Simulation summary

crystal, symmetry, case, theory, I Bader charge [e], QTAIM atomic basin volume of I [Å³]
tantalum carbide (TaC), Fm-3m, "one I atom captured by the C monovacancy, 6 Ta and 12 C around the iodine atom", r²SCAN, -0.57, 19.4